1. the gas-phase reaction ZrCl3(OiPr) → ZrCl3 + OiPr: PBE0-D3(BJ) reactant Zr-O distance to the leaving group 1.859 Å, total Wiberg-Mayer bond order to the leaving ligand 1.20, relaxed force constant (1/compliance constant) of the scissile bond 468 N/m, QTAIM charge of the leaving ligand in the reactant -0.53 e, electronic dissociation energy with fragments kept at their geometries in the reactant 518 kJ/mol